Formula & Symmetry & Case & Functional & Remark & Result \\
\hline
RuSi & Pm-3m & Co on Ru's site & RPBE & not checked against measurements; it's magnetic in only some functionals & defect formation energy relative to the lowest-energy Co site at the Ru-rich limit where a native defect becomes spontaneous 0.00 eV; defect formation energy relative to the lowest-energy Co site at the Si-rich limit where a native defect becomes spontaneous 0.00 eV; formation energy relative to the most stable Co site, at the midpoint of the chemical potential range 0.00 eV \\
CuAl & C2/m, #12 & cobalt substituting for aluminum, 4i Wyckoff site of Al, closest atom Cu at a distance of 2.50 Å, unit cell with β = 125° & RPBE & not checked against measurements & defect formation energy relative to the lowest-energy Co site at the Cu-rich limit where a native defect becomes spontaneous 1.94 eV; defect formation energy relative to the lowest-energy Co site at the Al-rich limit where a native defect becomes spontaneous 2.74 eV; formation energy relative to the most stable Co site, at the midpoint of the chemical potential range 2.34 eV \\